According to DFT-LDA, the (11-20) surface of BeZrB in P-6m2 (8.5 Å film) has a density of electronic states g(E) within roughly 0.2 eV on either side of the Fermi level of 0.490 states/eV per atom.